{"compound": "chlorinated monoclinic HfO2(-111), with 2.3 terminal Cl and 6.9 bridging Cl per nm²", "system": "(cyclopentadienyl)tris(dimethylamido)hafnium adsorbed, 1.31 nm² cell, gas at 10 Pa", "method": "transition-state theory on rev-vdW-DF2//r2SCAN+rVV10", "remark": "not checked against measurements; includes the strain of a crowded layer", "log10 θeq of the intact molecule at 250 °C, neglecting reactions": -9.6}
{"compound": "alpha-cristobalite SiO₂(101) with a surface Cl concentration of 4.9 atoms nm⁻²", "system": "(cyclopentadienyl)tris(dimethylamido)hafnium adsorbed, supercell area 1.63 nm², p_gas = 10 Pa", "method": "transition-state theory on ωB97M-V//r2SCAN+rVV10", "remark": "not checked against measurements", "log10 θeq of the intact molecule at 250 °C, neglecting reactions": -8.3}
{"compound": "bare tungsten(110)", "system": "MoCl5 adsorbed on a full inhibitor layer of phenol (bound by phenol → C6H5O* + ½ H2; 2.7 per nm²), less one molecule per cell,, supercell area 1.48 nm², p_gas = 10 Pa", "method": "transition-state theory on r2SCAN+rVV10", "remark": "not checked against measurements; with estimated vibrations", "log10 θeq of the intact molecule at 400 °C, neglecting reactions": 0.0}
{"compound": "bare TiN(100)", "system": "MoCl5 adsorbed on a full inhibitor layer of phenol (bound by phenol → C6H5O* + ½ H2; 5.6 per nm²), 1.78 nm² cell, gas at 10 Pa", "method": "transition-state theory on rev-vdW-DF2//r2SCAN+rVV10", "remark": "not checked against measurements; its electronic state is in doubt; the adsorbed precursor is ionized, so this holds only at about one per cell; with estimated vibrations", "log10 θeq of the intact molecule at 400 °C, neglecting reactions": -6.0}